PBE predicts that B2 Ir3 Nb1 (space group P6/mmm) has a net magnetization of 0.00 Bohr magnetons per atom. r2SCAN gives Au1 Cs4 K1 Sn4 (space group I-4) a net magnetization of 0.00 Bohr magnetons per atom. HSE06+D3 predicts that Cl3 Rb1 V1 (space group P63/mmc) has a net magnetization of 0.00 Bohr magnetons per atom. r2SCAN gives Ge1 Hf1 Rh1 (space group F-43m) a net magnetization of 0.00 Bohr magnetons per atom. r2SCAN+U gives Cs2 Fe1 Ni1 O4 (space group C2) a net magnetization of 0.00 Bohr magnetons per atom. r2SCAN+U gives Fe1 Hf1 O6 Sr2 (space group R-3) a net magnetization of 0.40 Bohr magnetons per atom. r2SCAN predicts that Ruddlesden-Popper K3Cu2F7 has a net magnetization of 0.00 Bohr magnetons per atom. r2SCAN gives Eu5 Nb4 O20 Tc1 (space group C2/c) (remark: the magnetic order is undecided) a net magnetization of 1.07 Bohr magnetons per atom. PBE predicts that Ca1 Ir1 Sn3 (space group P3121) has a net magnetization of 0.00 Bohr magnetons per atom. HSE06 predicts that AgO (space group P42/mmc) has a net magnetization of 0.00 Bohr magnetons per atom. r2SCAN+rVV10 predicts that ordered Ba0.5Sr0.5S (space group R-3m) has a net magnetization of 0.00 Bohr magnetons per atom. HSEsol predicts that Cl6 I3 Sb1 (space group Pmmn) has a net magnetization of 0.00 Bohr magnetons per atom. r2SCAN gives F2 I1 K2 Na1 (space group Pnma) a net magnetization of 0.00 Bohr magnetons per atom. r2SCAN gives RbGaO2 (space group C2/c) a net magnetization of 0.00 Bohr magnetons per atom. PBE predicts that Pt2 Y1 (space group Fd-3m) has a net magnetization of 0.00 Bohr magnetons per atom. PBE gives B5 Ce2 Sc1 (space group Pmma) a net magnetization of 0.00 Bohr magnetons per atom. r2SCAN predicts that Li1 Ni1 P1 (space group P4/nmm) has a net magnetization of 0.00 Bohr magnetons per atom. r2SCAN+rVV10 predicts that Cl7 Cs1 La1 Y1 (space group Cmcm) has a net magnetization of 0.00 Bohr magnetons per atom. r2SCAN predicts that LuMoO4(OH) (space group P-1) has a net magnetization of 0.00 Bohr magnetons per atom. r2SCAN+rVV10 predicts that Cs3 F6 Sb1 (space group I4) has a net magnetization of 0.00 Bohr magnetons per atom. r2SCAN+U predicts that Gd1 Mo2 O6 Sr1 (space group P21) has a net magnetization of 0.00 Bohr magnetons per atom. r2SCAN+rVV10 gives As1 Li3 P2 Y2 (space group R-3m) a net magnetization of 0.00 Bohr magnetons per atom. r2SCAN+rVV10 gives beta-diniobium nitride a net magnetization of 0.00 Bohr magnetons per atom. PBE gives ZrO2 (zirconium dioxide) (space group Pmma) a net magnetization of 0.00 Bohr magnetons per atom. r2SCAN predicts that Cs6 Pb7 Tl2 (space group P1) has a net magnetization of 0.00 Bohr magnetons per atom. PBE gives Gd6ZnAl (space group P4/mmm) a net magnetization of 0.00 Bohr magnetons per atom. r2SCAN+rVV10 gives Ag1 Au1 Br6 K2 (space group P21/c) a net magnetization of 0.00 Bohr magnetons per atom. PBE predicts that P2 Ru3 S1 Zr3 (space group P-62m) has a net magnetization of 0.00 Bohr magnetons per atom. PBE gives Cu1 Ge1 Sc1 (space group P63mc) a net magnetization of 0.00 Bohr magnetons per atom. PBE gives Ga1 Se1 Si2 (space group P-3m1) a net magnetization of 0.00 Bohr magnetons per atom. r2SCAN gives LiRhTe4 (space group P21/c) a net magnetization of 0.00 Bohr magnetons per atom. r2SCAN+rVV10 gives F3 I1 O3 Pb2 (space group Aem2) a net magnetization of 0.00 Bohr magnetons per atom.